First-principles data

Crystal; Symmetry; Case; Functional; Remark; Result
ZnInGaO4; #160; Co substitutional on Zn (CoZn), ordered model, neutral, 3 unpaired electrons, averaged over directions; PBEsol (partly with r2SCAN force constants) + T-matrix and Boltzmann transport; "the same calculation in r2SCAN missed its lab check; leaves out scattering by the defect's spin or reorientation; the real, disordered material conducts heat much less well; sensitive to a small gap between the defect's levels"; "κ_L at 300 K with 1 × 10¹⁷ defects/cm³ 22.7 W/m-K; phononic thermal conductivity at 300 K with 1 × 10¹⁸ defects per cubic centimeter 22.7 W/m-K; κ_ph (T = 300 K, n_def = 1 × 10¹⁹ cm⁻³) 22.7 W/m-K; κ_ph (T = 300 K, N_def = 1 × 10²⁰ cm⁻³) 22.4 W/m-K; κ_L at 300 K with 1 × 10²¹ defects/cm³ 20.5 W/m-K"
monoclinic HfO2; P21/c; P on O's site, threefold O site, charge -1, P relaxed off the site, no free-carrier scattering, 1e20 defects/cm³, averaged over directions; PBEsol (partly with r2SCAN force constants) + T-matrix and Boltzmann transport; "the same calculation in r2SCAN missed its lab check on dopants that give free carriers; the defect's scattering is probably a little low; the host's anharmonic force constants fit less well than usual"; "lattice thermal conductivity κ_L at 300 K for a boundary mean free path of 20 nm 4.45 W/m-K; lattice thermal conductivity κ_L at 300 K for a boundary mean free path of 100 nm 6.54 W/m-K; lattice thermal conductivity κ_L at 300 K for a boundary mean free path of 1000 nm 8.95 W/m-K"
3C-SiC; F-43m; interstitial Mn, charge +2, 5 unpaired electrons, no free-carrier scattering; r2SCAN + T-matrix and Boltzmann transport; "this method missed its lab check on dopants that give free carriers; the defect's scattering is probably a little low; leaves out scattering by the defect's spin or reorientation; may not be converged in the phonon mesh; rough, as it's largely extrapolated to long waves"; κ_L at 300 K with 1 × 10²¹ defects/cm³ 91.8 W/m-K
AlAs; -; Ta substitutional on Al (TaAl), charge +2, no free-carrier scattering, 1e20 defects/cm³; HSE06 (partly with r2SCAN force constants) + T-matrix and Boltzmann transport; "the same calculation in r2SCAN missed its lab check on dopants that give free carriers; the defect's scattering is probably a little low; from a small supercell, whose images affect the defect strongly"; "lattice thermal conductivity κ_L at 300 K for a boundary mean free path of 20 nm 6.10 W/m-K; lattice thermal conductivity κ_L at 300 K for a boundary mean free path of 100 nm 11.1 W/m-K; lattice thermal conductivity κ_L at 300 K for a boundary mean free path of 1000 nm 16.8 W/m-K"
wurtzite AlN; P63mc; Ti on Al's site, charge -1, 2 unpaired electrons, no free-carrier scattering, 1e20 defects/cm³, averaged over directions; r2SCAN + T-matrix and Boltzmann transport; "this method missed its lab check on dopants that give free carriers; the defect's scattering is probably a little low; leaves out scattering by the defect's spin or reorientation"; "lattice thermal conductivity κ_L at 300 K for a boundary mean free path of 20 nm 28.6 W/m-K; lattice thermal conductivity κ_L at 300 K for a boundary mean free path of 100 nm 58.3 W/m-K; lattice thermal conductivity κ_L at 300 K for a boundary mean free path of 1000 nm 95.8 W/m-K"
ZnTe; -; As substitutional on Te (AsTe), charge -1, no free-carrier scattering, 1e20 defects/cm³; PBEsol (partly with r2SCAN force constants) + T-matrix and Boltzmann transport; the same calculation in r2SCAN missed its lab check on dopants that give free carriers; κ_L (300 K, defect mass perturbation only) 20.1 W/m-K
c-BN; -; H substitutional on N (HN), neutral, H relaxed off the site, 1e20 defects/cm³; r2SCAN + T-matrix and Boltzmann transport; this method missed its lab check; "lattice thermal conductivity κ_L at 300 K for a boundary mean free path of 20 nm 50.5 W/m-K; lattice thermal conductivity κ_L at 300 K for a boundary mean free path of 100 nm 107 W/m-K; lattice thermal conductivity κ_L at 300 K for a boundary mean free path of 1000 nm 172 W/m-K"
alpha-Al2O3; R-3c; Pt on Al's site, charge -3, Pt relaxed off the site, no free-carrier scattering, 1e20 defects/cm³, averaged over directions; r2SCAN + T-matrix and Boltzmann transport; "this method missed its lab check on dopants that give free carriers; may not be converged in the phonon mesh"; κ_L (300 K, defect mass perturbation only) 27.7 W/m-K
AlSb; -; O substitutional on Sb (OSb), charge +1, O relaxed off the site, no free-carrier scattering; r2SCAN + T-matrix and Boltzmann transport; "this method missed its lab check on dopants that give free carriers; the defect's scattering is probably a little low; rough, as it's largely extrapolated to long waves"; κ_L at 300 K with 1 × 10²¹ defects/cm³ 4.52 W/m-K
wurtzite InN; P63mc; V on In's site, charge +2, no free-carrier scattering, 1e20 defects/cm³, averaged over directions; r2SCAN + T-matrix and Boltzmann transport; "this method missed its lab check on dopants that give free carriers; the defect's scattering is probably a little low; the change in the bonds probably reaches beyond the atoms calculated"; lattice thermal conductivity at 300 K with defect scattering from force-constant changes only 64.0 W/m-K
zinc-blende AlP; F-43m; Fe on Al's site, neutral, 5 unpaired electrons, 1e20 defects/cm³; PBEsol (partly with r2SCAN force constants) + T-matrix and Boltzmann transport; "the same calculation in r2SCAN missed its lab check; leaves out scattering by the defect's spin or reorientation"; "lattice thermal conductivity κ_L at 300 K for a boundary mean free path of 20 nm 9.96 W/m-K; lattice thermal conductivity κ_L at 300 K for a boundary mean free path of 100 nm 20.1 W/m-K; lattice thermal conductivity κ_L at 300 K for a boundary mean free path of 1000 nm 36.0 W/m-K"
wurtzite ZnO; P63mc; B on O's site, charge +3, B relaxed off the site, like an interstitial beside a vacancy, no free-carrier scattering, 1e20 defects/cm³, averaged over directions; PBEsol (partly with r2SCAN force constants) + T-matrix and Boltzmann transport; "the same calculation in r2SCAN missed its lab check on dopants that give free carriers; the defect's scattering is probably a little low; from a small supercell, whose images affect the defect strongly; the force constants are rough"; "lattice thermal conductivity κ_L at 300 K for a boundary mean free path of 20 nm 6.33 W/m-K; lattice thermal conductivity κ_L at 300 K for a boundary mean free path of 100 nm 9.34 W/m-K; lattice thermal conductivity κ_L at 300 K for a boundary mean free path of 1000 nm 13.0 W/m-K"